Simulation summary

At the r2SCAN+SOC level, Hf substituting for Zr in ZrTiN (Pmmn) (12.5% Hf) shows a DOS within ~0.4 eV of EF of 0.656 states/eV per atom.
At the r2SCAN+SOC level, a neutral Sr vacancy in SrAg2GaSn (Imm2) (25-atom cell) shows a DOS within ~0.4 eV of EF of 0.368 states/eV per atom.
At the HSE level, the Sr_La defect in B₄Co₄La (P4₂/n, No. 86) (site fraction 1/4) shows a DOS within ~0.4 eV of EF of 0.276 states/eV per atom.
At the HSE level, a neutral As vacancy in BaNbNiAs2 (I-4m2) (25-atom cell) shows a DOS within ~0.4 eV of EF of 0.458 states/eV per atom.
At the HSE level, Cd substituting for Au in purple plague (AuAl2) (Fm-3m) (1 in 8) shows a DOS within ~0.4 eV of EF of 0.239 states/eV per atom.
According to optB88-vdW, Au₂Mg₂Y (I4/mmm, No. 139) has a DOS within ~0.4 eV of EF of 0.526 states/eV per atom.
According to r²SCAN, N₄ScZr₃ (Pm3̄m, No. 221) has a DOS within ~0.4 eV of EF of 0.300 states/eV per atom.
At the MS0 level, the Ir_In defect (6-fold site) in In₃Se₄ (R3̄m, No. 166) (site fraction 1/12) shows a DOS within ~0.4 eV of EF of 0.218 states/eV per atom.
According to OFR2, CrMo₈W₂ (C2/m, No. 12) has a DOS within ~0.4 eV of EF of 0.645 states/eV per atom.
At the r2SCAN+rVV10 level, Pd substituting for Ag (next to 8 Ag and 4 Ga) in Ag6GaSn (P4/mmm) (1 in 24) shows a DOS within ~0.4 eV of EF of 0.297 states/eV per atom.
At the HSE level, Zr substituting for Pd in B2 PdCu (Pm-3m) (1 in 16) shows a DOS within ~0.4 eV of EF of 0.212 states/eV per atom.
At the r²SCAN level, the V_N⁰ defect (next to 3 Cr and 3 Ti) in CCrN₄Ti₄ (R3̄m, No. 166) (40-atom simulation cell) shows a DOS within ~0.4 eV of EF of 0.368 states/eV per atom, a spin polarisation near the Fermi level of -11.33 %, a net magnetic moment of the simulation cell (spin only) of 7.205 μ_B and a largest local spin magnetic moment μ_spin of 2.356 μ_B.
At the r2SCAN+rVV10 level, Ag substituting for Cu in LaYPdCu (F-43m) (1 in 8) shows a DOS within ~0.4 eV of EF of 0.693 states/eV per atom.
At the optB86b-vdW level, Ni₅PdSnSr₂ (Cm, No. 8) shows a DOS within ~0.4 eV of EF of 1.066 states/eV per atom.
At the BEEF-vdW level, Ge₂La₂Pd₅ (P4/mmm, No. 123) shows a DOS within ~0.4 eV of EF of 0.475 states/eV per atom.
According to GGA-PBEsol, the Sn_Mg defect (4-fold site) in AlBa₂In₄Mg₃ (C222, No. 21) (site fraction 1/9) has a DOS within ~0.4 eV of EF of 0.417 states/eV per atom.
According to HSE, Cu₁₈Ga₁₁Y₆Zn (R32, No. 155) has a DOS within ~0.4 eV of EF of 0.382 states/eV per atom.
At the HSE level, Hf2CSn (R3m) shows a DOS within ~0.4 eV of EF of 0.270 states/eV per atom.
According to WC, TaFe4In (F-43m) has a DOS within ~0.4 eV of EF of 0.743 states/eV per atom, a spin polarisation near the Fermi level of -1.65 % and a largest local spin magnetic moment μ_spin of 1.847 μ_B.
According to GGA-PBEsol, the Cs_Ba defect in barium disilicide (P6/mmm, No. 191) (x_Cs = 12.5%) has a DOS within ~0.4 eV of EF of 0.519 states/eV per atom.
At the BEEF-vdW level, Ag₃Al₄Cu₂ (Fmm2, No. 42) shows a DOS within ~0.4 eV of EF of 0.298 states/eV per atom.
According to BEEF-vdW, the Mg_Zn defect in Hf₄N₃Zn (P6₃/mmc, No. 194) (site fraction 1/6) has a DOS within ~0.4 eV of EF of 0.355 states/eV per atom.
At the DFT-LDA level, BaCuF6 (R-3m) (remark: doubtful: the run may have ended in a false, metastable or unconverged electronic or spin state) shows a DOS within ~0.4 eV of EF of 0.616 states/eV per atom and a largest local spin magnetic moment μ_spin of 0.000 μ_B.
According to GGA-PBEsol, the P_N defect in CHf₄N (I4₁md, No. 109) (site fraction 1/6) has a DOS within ~0.4 eV of EF of 0.485 states/eV per atom.